Ni(CO)2 adsorbed on the Al/Ni-terminated NiAl(110) surface by optB88-vdW//rev-vdW-DF2 (remark: the same calculation in rev-vdW-DF2 missed its lab check) => E_f (vs. Ni(s), CH4(g), H2O(g), H2(g)) 2.86 eV
H interstitial in 10:1:1 (In:Ga:Zn) amorphous In-Ga-Zn oxide, q = 0, d(H–Zn) = 1.83 Å, d(H–In) = 2.44 Å, d_min(H···O) = 2.24 Å by r2SCAN (remark: a learned potential made the glass) => Bader charge on H -0.13 e
hafnium zirconate in Pc, monoclinic, Al substitutional on Zr, polar orthorhombic phase, Hf and Zr in alternate (001) planes, charge 0, spin 1/2, about C1 symmetry, nucleus: Zr with 7 O at 2.03 to 2.31 Å, 4.79 Å from the atom with the most spin by PBEsol on HSE06 geometries (remark: a lower, rearranged state exists; the isotropic part lacks core polarization) => axial hyperfine parameter b of ⁹¹Zr (defined by A∥ = a + 2b) -0.99 MHz
amorphous Si4O5N2 network, reaction Si-N + HF → Si-F + H-N of one molecule with one Si-N bond, single site selected for a low product, r(Si–N) = 1.84 Å, 3 O + 1 N on the attacked Si, 3 Si on the leaving N, angles to the bond 110°/142° by rev-vdW-DF2 on r2SCAN+rVV10 geometries (remark: barely checked against measurements; a learned potential made the glass; probably about 0.2 eV too low, to judge by coupled cluster on molecules) => ΔE‡ (relative to the separated gas molecule and glass) 0.36 eV, activation barrier ΔE‡ referenced to the molecule's most stable precursor state at the bond 0.38 eV